Q: What does r2SCAN+rVV10 give for the reaction ZrCl4 → ZrCl3* + Cl* at a full inhibitor layer of butanethiol (bound by BuSH → C4H9* + S* + ½ H2; 2.7 per nm²) on clean W(110) surface (surface cell area 1.48 nm²) (remark: the inhibitors move aside, over an unknown barrier)?
A: The QTAIM charge of the reacting W atom at the transition state is 0.01 e, the QTAIM charge of the reacting Zr atom at the transition state is 2.09 e and the QTAIM charge of the reacting Cl atom at the transition state is -0.66 e.